Calculated properties

Compound  Space group  observed  Method  Bulk modulus [GPa]
SrSn2  P63/mmc  -  r2SCAN+rVV10  38
VTiCa₂O₆  #14  -  r2SCAN+U  186
Cu₃Pd₂Ni₃  #99  -  DFT-r2SCAN  183
wurtzite AlP  -  AlP (F-43m): bulk modulus 95 GPa  r2SCAN+rVV10  92
Hf₂O₃  #137  -  DFT-r2SCAN  260
Sc16ZnGa7Al8  Fm-3m  -  DFT-r2SCAN  82
PdCo₄  #87  -  r2SCAN+rVV10  209
PaYCe₂O₈  #119  -  DFT-r2SCAN  200